Calculated properties

Compound  Space group  System  Method  Remark  Result
alpha-Al2O3  R-3c  N on O's site next to Si on Al's site, charge -1, spin 1/2, about C1 symmetry, nucleus: O with 1 Si at 1.76 Å and 3 Al at 1.88 to 2.07 Å, 1.76 Å from the atom with the most spin, mean of 2 alike  DD-PBE0 on HSE06 geometries  this charge is never the stable one  Fermi contact hyperfine coupling a$_{iso}$ of ¹⁷O -100 MHz; A$_{dip}$(¹⁷O) (A∥ = A$_{iso}$ + 2A_dip) -8.01 MHz; local spin population from Voronoi analysis 0.057 electrons
gaseous MgH(NEt2)⁺  -  doublet, cation of: (diethylamido)hydridomagnesium  ωB97X-D3(BJ)  -  ZPE correction 3.866 eV
H-Si(100) surface (2×1, 1 H on each dimer atom)  -  etch step (*Si)2(*SiH)Si• + CH2F2(g) → (*Si)2(*SiH)SiF + CH2F(g) (the dangling bond taking F from CH2F2), 1.18 nm² cell  r²SCAN+rVV10  -  Si-F distance at the transition state (a bond that the reaction forms) 2.01 Å; scissile F–C bond length in the transition structure 1.69 Å; lower bound on the magnitude of the TS imaginary frequency 720 1/cm
sphalerite ZnSe  -  complex of a Zn vacancy defect and Li on the Zn site (Vac$_{Zn}$–Li$_{Zn}$), charge -1, atom: Se with 1 Se at 2.43 Å and 2 Zn at 2.49 Å, 1.9 Å from the defect  r²SCAN ΔSCF  such values missed their lab check, which had only other elements; less sure, as charge may have moved towards the hole  Se 3d core-electron binding energy shift (ΔCEBE) relative to the pristine lattice 0.19 eV; final-state contribution to the Se 3d core-level shift relative to the perfect crystal -0.23 eV
HfO$_2$ in the monoclinic P21/c phase, anion-doped with Se on 6.25% of anion sites  -  stress-free, Hf32O60Se4 cell  DFT-r2SCAN  not checked against measurements  mean electronic dielectric constant 5.02
amorphous Ga-Zn oxide (Ga:Zn = 2:1)  -  O atom (bonded to 2 Ga and 1 Zn; 3.38 Å from the defect) at interstitial H (charge -1; as a hydroxyl; nearest metals Ga at 2.5 Å, Ga at 2.5 Å, Ga at 2.6 Å, Ga at 3.0 Å and Ga at 3.1 Å)  DFT-r2SCAN  not checked against measurements; a learned potential made the glass; metals trap two of the electrons; includes a lasting rearrangement of the glass; without the cell's charged background, about 0.2 eV higher per unit of positive charge; with the core hole its sign may differ  O 1s BE shift (initial state only) vs. mean O BE of the defect-free film -0.19 eV; initial-state O 1s core-level binding energy shift relative to the same atom in the defect-free structure -0.55 eV
NiSi  Pnma, #62  solute Ir atoms, rich limits set by the pure elements or spontaneous vacancies, ignoring other compounds  RPBE on r²SCAN geometries  not checked against measurements  Ni-rich equilibrium activation enthalpy of interstitial diffusion, with its most stable site as the zero of energy 3.58 eV; Si-rich equilibrium activation enthalpy of interstitial diffusion, with its most stable site as the zero of energy 4.51 eV
Zn$_4$SeS$_3$  P-43m, #215  interstitial Pt (Pt$_{i}$), an ordered alloy, in the growth that favours it most, with chemical potentials relative to the elements of -0.2 eV for Pt  r²SCAN with HSE06 band edges  a lower state may be missing; an unsure finite-size correction; not checked against measurements  energy of formation for net charge +3 with the electron chemical potential at the VBM 1.69 eV